Calculated properties

PBEsol predicts that bcc Fe [Im-3m] has an a-axis length of 2.799 angstrom, a ρ of 8.456 g/cm³ and a mean NN distance of 2.424 angstrom. In the lab, it shows a = 2.87 Å (α) and a density of 7.86 g/cm³ (bc cubic, 293 K). PBE predicts that Ca$_5$Si$_3$ [I4/mcm] (constrained to the Sr$_5$Si$_3$ lattice) has a mean NN distance of 3.064 angstrom and an avg. 1NN shell distance (Ca site) of 3.316 angstrom. MACE-MPA-0 (machine-learned potential) predicts that InBN2 [P3m1] (remark: without LO-TO splitting) has a highest-frequency Γ mode without LO–TO splitting of 1050 cm-1. PET-OMAD-S (machine-learned potential) gives a 2D sheet of BiSbTe$_3$ (biaxial strain ε$_∥$ = +1.6%) (remark: without LO-TO splitting) a highest-frequency Γ mode without LO–TO splitting of 164 cm-1. PBE gives CoMnCs$_2$I$_6$ [P$\bar{3}$m1] a total magnetic moment per atom of 0.20 μ_B/atom. PBE+U predicts that Li2Cr3SbO8 [R-3m] has an a-axis length of 6.009 angstrom and a unit-cell parameter c of 14.95 angstrom. MACE-MPA-0 (machine-learned potential) gives CaLaFeTiO6 [F-43m] (remark: without LO-TO splitting) a highest-frequency Γ mode without LO–TO splitting of 663 cm-1. r2SCAN predicts that WVC$_2$ [Pmm2] (ε$_{biax}$ = -1.5% in the (001) plane) has a DOS within ~0.2 eV of E$_F$ of 0.682 states/eV per atom, a mean Fermi velocity ⟨v$_F$⟩ of 3.067 10⁵ m/s, a strain-induced change in total energy of 10.70 meV atom⁻¹ and a ⟨σ$_∥$⟩ (tension positive) of -11.88 GPa. PBEsol gives InAgOS [R3m] (remark: without LO-TO splitting) a highest-frequency Γ mode without LO–TO splitting of 327 cm-1. PBEsol0 predicts that YSi$_2$VO$_8$ [I$\bar{4}$m2] (constrained to the InSi$_2$VO$_8$ lattice) has a theoretical electronic band gap of 2.98 eV. PBE gives La$_3$BaSb$_3$S [P$\bar{6}$m2] an orientationally averaged effective hole mass (harmonic average) of 0.318 m₀. r2SCAN gives Nb$_2$TaTiN$_4$ [P3m1] (ε$_{biax}$ = -3% in the (0001) plane) an a-axis length of 2.869 angstrom, a unit-cell parameter c of 11.10 angstrom, a ρ of 9.880 g/cm³, a mean NN distance of 2.150 angstrom, a distance from nitrogen to the closest atom in its first coordination shell of 2.118 angstrom and a maximum first-shell bond length around nitrogen of 2.190 angstrom. SevenNet-0 (machine-learned potential) gives Al$_4$NiMn [I4/mmm] a lowest optical phonon frequency at Γ (imaginary shown as negative) of -65.14 cm-1. PBEsol gives Al$_8$Co$_4$Zr [I4/mmm] a DOS within ~0.4 eV of E$_F$ of 0.654 states/eV per atom. r2SCAN predicts that AlN [Fm$\bar{3}$m] has a theoretical electronic band gap of 5.26 eV. Experimentally, AlN (phase not stated) has a band gap of 5.9 eV (298 K, listed as indirect). r2SCAN+rVV10 predicts that Ge$_6$O [P$\bar{3}$1m] has a theoretical electronic band gap of 0.00 eV. r2SCAN predicts that GeSc$_2$Se$_2$Te$_2$ [I$\bar{4}$m2] (ε$_{biax}$ = -2.4% in the (001) plane) has an atomic volume of 25.1 A^3/atom. HSE06 predicts that HgZnSe2 [P3m1] has a theoretical electronic band gap of 0.76 eV. PBE predicts that BiMnO3 [R3] (remark: not the ground state) has an atomic volume of 12.7 A^3/atom. r2SCAN+rVV10 predicts that Al$_2$KRbCl$_8$ [Cmmm] has a lowest optical phonon frequency at Γ (imaginary shown as negative) of -64.78 cm-1. PBE gives Ni$_2$NbZr$_3$ [Fd$\bar{3}$m] a largest local spin magnetic moment μ$_{spin}$ of 0.000 μB. vdW-DF-cx gives GeSiC$_2$ [P$\bar{6}$m2] (-1% [0001] uniaxial strain) an atomic volume of 14.9 A^3/atom. PBE+D3(BJ) gives MoW$_2$S$_5$Se [Cm] (+2% [010] uniaxial strain) (remark: doubtful) a m$_e$* of 0.61 m₀. PBE gives GaAl$_2$InPAs$_3$ [Pm] (ε$_{biax}$ = +1.5% in the (001) plane) a strain-induced change in total energy of 4.493 meV atom⁻¹ and a ⟨σ$_∥$⟩ (tension positive) of 1.942 GPa.